Computed values

compound; symmetry; method; remark; result
trigonal Bi2Ca2Ba; P-3m1; PET-MAD-S 1.6+D3(BJ) (machine-learned potential); -; "Voigt–Reuss–Hill shear modulus 18.15 GPa; Young's modulus (Voigt–Reuss–Hill average) 44.67 GPa; C11 51.28 GPa; C12 19.37 GPa; C13 17.40 GPa; C33 40.08 GPa"
BaGaSb; P3m1; PBEsol; -; "Voigt–Reuss–Hill shear modulus 21.61 GPa; Young's modulus (Voigt–Reuss–Hill average) 54.69 GPa; C11 71.45 GPa; C12 20.70 GPa; C13 29.46 GPa; C33 49.89 GPa"
monoclinic TeSe5; C2; PET-OMAD-S (machine-learned potential); -; "Voigt–Reuss–Hill shear modulus 23.31 GPa; Young's modulus (Voigt–Reuss–Hill average) 55.17 GPa; highest phonon frequency at q = 0 for the cell used in the calculation 214.3 cm-1; ΔE_mix vs. P3121 Te and P3121 Se -3.306 meV atom⁻¹; Poisson's ratio (Hill) 0.184; longitudinal sound velocity vl (polycrystalline) 3.242 km/s"
orthorhombic Sn3FeCo2; Cmmm; SevenNet-0 (machine-learned potential); not the ground state; "Voigt–Reuss–Hill shear modulus 38.97 GPa; Young's modulus (Voigt–Reuss–Hill average) 105.5 GPa; Poisson's ratio (Hill) 0.354; longitudinal sound velocity vl (polycrystalline) 4.522 km/s; transverse elastic wave velocity in the polycrystal 2.150 km/s; Debye temperature (elastic) 277.9 K"
rhombohedral Ge4SSeTe2; R3m; PET-OMat-S (machine-learned potential); -; "Voigt–Reuss–Hill shear modulus 19.22 GPa; Young's modulus (Voigt–Reuss–Hill average) 48.27 GPa; C11 75.18 GPa; C12 23.62 GPa; C13 22.22 GPa; C33 33.74 GPa"
MgHgS2; Pmc21; PET-OMAD-S (machine-learned potential); -; "Voigt–Reuss–Hill shear modulus 15.24 GPa; Young's modulus (Voigt–Reuss–Hill average) 41.97 GPa; Poisson's ratio (Hill) 0.377; longitudinal sound velocity vl (polycrystalline) 3.912 km/s; transverse elastic wave velocity in the polycrystal 1.740 km/s; Debye temperature (elastic) 203.1 K"
orthorhombic Ti2ZrSi6; C222; PET-MAD-S 1.6 (machine-learned potential); -; "Voigt–Reuss–Hill shear modulus 95.64 GPa; Young's modulus (Voigt–Reuss–Hill average) 229.2 GPa; Poisson's ratio (Hill) 0.198; longitudinal sound velocity vl (polycrystalline) 7.587 km/s; transverse elastic wave velocity in the polycrystal 4.656 km/s; Debye temperature (elastic) 622.2 K"
orthorhombic TaW3; Pmm2; PBEsol; -; "Voigt–Reuss–Hill shear modulus 108.2 GPa; Young's modulus (Voigt–Reuss–Hill average) 288.3 GPa; Poisson's ratio (Hill) 0.332; longitudinal sound velocity vl (polycrystalline) 4.816 km/s; transverse elastic wave velocity in the polycrystal 2.416 km/s; Debye temperature (elastic) 317.5 K"
monoclinic NiCo2Ru2; P2/m; r2SCAN; doubtful; "Voigt–Reuss–Hill shear modulus 113.6 GPa; Young's modulus (Voigt–Reuss–Hill average) 294.6 GPa; highest phonon frequency at q = 0 for the cell used in the calculation 279.5 cm-1; formation energy referenced to the R-3m phases of Ru2Co3 and Ru2Ni3 -5.737 meV atom⁻¹; Poisson's ratio (Hill) 0.297; longitudinal sound velocity vl (polycrystalline) 6.161 km/s"
rhombohedral ordered Cd0.25Zn0.75O; R-3m; PBEsol; -; "Voigt–Reuss–Hill shear modulus 60.17 GPa; Young's modulus (Voigt–Reuss–Hill average) 162.1 GPa; C11 256.0 GPa; C12 140.0 GPa; C13 128.6 GPa"
Tl3TaTe4; I-43m; PET-OMat-S (machine-learned potential); -; "Voigt–Reuss–Hill shear modulus 2.91 GPa; Young's modulus (Voigt–Reuss–Hill average) 8.22 GPa; C11 28.68 GPa; C12 8.86 GPa; C44 0.86 GPa; Poisson's ratio (Hill) 0.411"
tetragonal InLaN; P4/nmm; MACE-MPA-0 (machine-learned potential); -; "Voigt–Reuss–Hill shear modulus 9.50 GPa; Young's modulus (Voigt–Reuss–Hill average) 26.16 GPa; C11 54.86 GPa; C12 41.41 GPa; C13 22.21 GPa; C33 45.06 GPa"